First-principles data

When In6PSb5 (Pmm2) is calculated with PET-OMat-S (machine-learned potential), the bulk modulus is 39 GPa.
We ran SevenNet-0 (machine-learned potential) on In5NSb4 (I-4) and found that its bulk modulus is 45 GPa.
When SrCa3Te3S (Amm2) is calculated with PET-MAD-S 1.6 (machine-learned potential), the bulk modulus is 42 GPa.
When wurtzite BN is calculated with DFT (r2SCAN), the bulk modulus is 392 GPa. Experimentally, BN (P63mc) has a bulk modulus of 400 GPa (wurtzite, 300 K).
We ran DFT (PBEsol) on KBaRu2O6 (Pmmm) and found that its bulk modulus is 180 GPa.
When Co9CuPd2 (Immm) is calculated with DFT (PBEsol), the bulk modulus is 222 GPa.
We ran rVV10 on Zn4TeS3 (Pm) and found that its bulk modulus is 34 GPa.
When Sc2PtAg (P4/mmm) is calculated with hybrid DFT (HSE06), the bulk modulus is 104 GPa.
We ran PET-OMAD-S (machine-learned potential) on LiTiRhSn (F-43m) and found that its bulk modulus is 131 GPa.
When Mg6TeS4Se (Cm) is calculated with DFT (PBEsol), the bulk modulus is 51 GPa.
We ran DFT (PBEsol) on HfPdSi (Pnma) and found that its bulk modulus is 186 GPa.
When Li3HF2 (C2/c) is calculated with DFT (LDA), the bulk modulus is 68 GPa.
We ran DFT (PBEsol) on SrCaMgAsSb (Cmc21) and found that its bulk modulus is 40 GPa.
When CdMg2SeTe2 (I-4m2) is calculated with PET-OMAD-S (machine-learned potential), the bulk modulus is 39 GPa.
When InGaSb (P63/mmc) is calculated with DFT (PBEsol), the bulk modulus is 52 GPa.
We ran DFT (PBEsol) on Cs2PdCl6 (Fm-3m) and found that its bulk modulus is 12 GPa.